First-principles data

compound, case, functional, remark, result
a shorted capacitor of tetragonal (P4mm) PbZr0.5Ti0.5O3 (001) between V(001) electrodes, "16 cation planes thick, ending in (Zr,Ti)O2 below and PbO above, ordered alloy, bcc V strained to fit the film, single domain, polarized away from the top interface", PBEsol with a finer k-mesh on r2SCAN+rVV10 geometries, "the same calculation in HSE06 missed its lab check; the electrode is strained by up to 5.3%; an interface reacted; carriers spilled into the film in r2SCAN+rVV10, so barriers and fields reflect a pinned band edge, not the interface", electron Schottky barrier height with polarization pointing away from the interface 1.02 eV; electron injection barrier at the electrode to which the polarization points -0.26 eV; p-type Schottky barrier with polarisation pointing away from the interface 1.40 eV; hole barrier height for polarization directed toward the interface 2.68 eV
wurtzite Al0.86B0.14N(0001) capacitor with short-circuited Mo(111) electrodes, "monodomain layer 8 cation planes thick, lower-fraction cation ordered into zigzag chains, abrupt junctions, bcc Mo strained to be commensurate with the layer", PBEsol with a finer k-mesh on r2SCAN+rVV10 geometries, the same calculation in HSE06 missed its lab check, electron Schottky barrier height with polarization pointing away from the interface 2.70 eV; electron injection barrier at the electrode to which the polarization points 2.01 eV; p-type Schottky barrier with polarisation pointing away from the interface 1.67 eV; hole barrier height for polarization directed toward the interface 2.36 eV
"shorted PbZr0.5Ti0.5O3-based FeCAP (P4mm phase, (001) orientation) with Rh(001) electrodes", "16 cation planes thick, ending in (Zr,Ti)O2 below and PbO above, ordered alloy, fcc Rh strained to fit the film, single domain, polarized away from the top interface", HSE06 band edges on the r2SCAN+rVV10 line-up, this method missed its lab check; the electrode is strained by up to 6.0%; an interface reacted, electron Schottky barrier height with polarization pointing away from the interface 1.45 eV; electron injection barrier at the electrode to which the polarization points 1.04 eV; p-type Schottky barrier with polarisation pointing away from the interface 2.08 eV; hole barrier height for polarization directed toward the interface 2.49 eV
zero-bias MIM junction of FE Hf0.5Zr0.5O2(111) (Pca2_1) with Ru(0001) on both sides, "6 cation planes thick, ordered alloy, hcp Ru strained to fit the film, abrupt single-domain model, polarization counted from cubic fluorite, with Sn in place of all the outermost cations at its top interface, polarized toward the top interface", PBEsol on r2SCAN+rVV10 geometries, the same calculation in HSE06 missed its lab check, electron Schottky barrier height with polarization pointing away from the interface 1.58 eV; electron injection barrier at the electrode to which the polarization points 1.90 eV; p-type Schottky barrier with polarisation pointing away from the interface 2.47 eV; hole barrier height for polarization directed toward the interface 2.15 eV
zero-bias MIM junction of FE ZrO2(001) (Pca2_1) with W(110) on both sides, "8 cation planes, bcc W electrodes strained to the film, abrupt interfaces, single domain, P relative to cubic fluorite, top interface with 1/2 O removed and 1/2 F added per outermost cation, P pointing toward the top interface", r2SCAN+rVV10, the same calculation in HSE06 missed its lab check, electron Schottky barrier height with polarization pointing away from the interface 1.58 eV; electron injection barrier at the electrode to which the polarization points 1.54 eV; p-type Schottky barrier with polarisation pointing away from the interface 2.84 eV; hole barrier height for polarization directed toward the interface 2.87 eV
"NiAl(001)/PbTiO3(001)/NiAl(001) capacitor (P4mm film, Ni-terminated electrodes) under short-circuit boundary conditions", "16 cation planes, TiO2/PbO terminated (bottom/top), CsCl-type NiAl electrodes strained to the film, abrupt monodomain model, P pointing away from the top interface", HSE06 band edges on the r2SCAN+rVV10 line-up, "this method missed its lab check; carriers spilled into the film in r2SCAN+rVV10, so barriers and fields reflect a pinned band edge, not the interface", electron Schottky barrier height with polarization pointing away from the interface 1.37 eV; electron injection barrier at the electrode to which the polarization points 0.02 eV; p-type Schottky barrier with polarisation pointing away from the interface 1.48 eV; hole barrier height for polarization directed toward the interface 2.84 eV
polar Pca2_1 Hf0.5Zr0.5O2(001) slab between the Ti faces of two TiN(111) electrodes shorted together, "8 cation planes thick, ordered alloy, at -1% biaxial strain, rock-salt TiN strained to fit the film, abrupt single-domain model, polarization counted from cubic fluorite", PBEsol on r2SCAN+rVV10 geometries, the same calculation in HSE06 missed its lab check, electron injection barrier at the electrode to which the polarization points 0.87 eV
(0001)-oriented wurtzite ZnO between short-circuited tantalum-terminated TaC(111) electrodes, "film with 8 cation planes, rocksalt TaC coherently strained to it, no domain walls", PBEsol with a finer k-mesh on r2SCAN+rVV10 geometries, "the same calculation in HSE06 missed its lab check; an interface reacted; sensitive to the k-mesh; carriers spilled into the film in r2SCAN+rVV10, so barriers and fields reflect a pinned band edge, not the interface", electron Schottky barrier height with polarization pointing away from the interface -1.16 eV; electron injection barrier at the electrode to which the polarization points -0.22 eV; p-type Schottky barrier with polarisation pointing away from the interface 1.86 eV; hole barrier height for polarization directed toward the interface 0.92 eV
zero-bias MIM junction of FE ZrO2(001) (Pca2_1) with Au(111) on both sides, "sharp-interface monodomain model, 8 cation planes, fcc Au strained to the film's in-plane cell, cubic fluorite reference for P", RPBE on r2SCAN+rVV10 geometries, the same calculation in HSE06 missed its lab check; an electrode reconstructed, electron Schottky barrier height with polarization pointing away from the interface 2.40 eV; electron injection barrier at the electrode to which the polarization points 2.57 eV; p-type Schottky barrier with polarisation pointing away from the interface 1.61 eV; hole barrier height for polarization directed toward the interface 1.44 eV
a shorted capacitor of tetragonal (P4mm) PbZr0.5Ti0.5O3 (001) between Ir(001) electrodes, "17 cation planes thick, ending in (Zr,Ti)O2, ordered alloy, fcc Ir strained to fit the film, abrupt single-domain model", PBEsol on r2SCAN+rVV10 geometries, "the same calculation in HSE06 missed its lab check; carriers spilled into the film in r2SCAN+rVV10, so barriers and fields reflect a pinned band edge, not the interface", electron Schottky barrier height with polarization pointing away from the interface 0.93 eV; electron injection barrier at the electrode to which the polarization points -0.15 eV; p-type Schottky barrier with polarisation pointing away from the interface 1.49 eV; hole barrier height for polarization directed toward the interface 2.56 eV
"shorted KNbO3-based FeCAP (P4mm phase, (001) orientation) with Au(001) electrodes", "16 cation-plane slab terminated by NbO2 at the bottom and KO at the top, Au electrodes (fcc) strained in-plane to the film, abrupt interfaces, single domain, P up (away from the bottom interface)", PBEsol on r2SCAN+rVV10 geometries, "the same calculation in HSE06 missed its lab check; sensitive to the k-mesh; a band edge is near the Fermi level in r2SCAN+rVV10, so carriers may spill into the film", electron Schottky barrier height with polarization pointing away from the interface 0.02 eV; electron injection barrier at the electrode to which the polarization points 1.09 eV; p-type Schottky barrier with polarisation pointing away from the interface 1.54 eV; hole barrier height for polarization directed toward the interface 0.47 eV
polar Pca2_1 Hf0.5Zr0.5O2(001) slab between the O faces of two IrO2(100) electrodes shorted together, "8 cation planes thick, ordered alloy, rutile IrO2 strained to fit the film, abrupt single-domain model, polarization counted from cubic fluorite, with 1/2 O added and 1/2 H added for each outermost cation at its top interface, polarized away from the top interface", spin-polarized r2SCAN+rVV10 on geometries relaxed without spin, the same calculation in HSE06 missed its lab check, electron Schottky barrier height with polarization pointing away from the interface 3.82 eV; electron injection barrier at the electrode to which the polarization points 1.63 eV; p-type Schottky barrier with polarisation pointing away from the interface 0.80 eV; hole barrier height for polarization directed toward the interface 2.99 eV